First-principles data

When the reaction Al(CH3)3* → Al(CH3)2* + CH3* on Ru(10-15) precovered with 2.4 Me-amd per nm² (1.69 nm² cell, Me-amd: N,N'-dimethylacetamidinate) is calculated with harmonic transition-state theory on rev-vdW-DF2 (remark: this method missed its lab check on clean surfaces' barriers; the barrier may be far too high, as the path may not begin at the reactant's lowest pose; any barrier to entering the layer is left out; may be too fast, as any rise to the separated fragments isn't counted), the log10 of the reaction probability per collision from the gas (300 °C, if the layer doesn't block it) is 0.0.

When the reaction Ir(acac)(CO)2* → Ir(acac)(CO)* + CO* on Ir(211) precovered with 4.4 Al per nm² (1.82 nm² cell, acac: acetylacetonate) is calculated with harmonic transition-state theory on rev-vdW-DF2 (remark: this method missed its lab check on clean surfaces' barriers; only an estimate, as no saddle converged; may be too fast, as any rise to the separated fragments isn't counted), the log10 of the reaction probability per collision from the gas (300 °C) is 0.0.

We ran harmonic transition-state theory on r2SCAN+rVV10//rev-vdW-DF2 on H elimination from AlH3(N(CH3)3)* on Mo(110) precovered by 8.0 Cl/nm², yielding AlH2(N(CH3)3)* + H* (simulation cell of 1.12 nm² in the surface plane) (remark: the same calculation in rev-vdW-DF2 missed its lab check on clean surfaces' barriers; the barrier may be too high, as the path starts above the reactants' lowest state; the saddle has no imaginary mode on a rigid slab; the layer rearranges into a higher form than its reference, and a lower one may exist; may be too fast, as any rise to the separated fragments isn't counted) and found that its log10 of the reaction probability per collision from the gas (300 °C, if the layer doesn't block it) is 0.0.

When the reaction CH3CH2I* → C2H5* + I* on Rh(111) precovered with 1.9 (MeCp) per nm² (1.57 nm² cell) is calculated with harmonic transition-state theory on r2SCAN+rVV10//rev-vdW-DF2 (remark: the same calculation in rev-vdW-DF2 missed its lab check on clean surfaces' barriers; any barrier to entering the layer is left out; the slab's lower magnetic state isn't used), the log10 of the reaction probability per collision from the gas (300 °C, if the layer doesn't block it) is 0.0.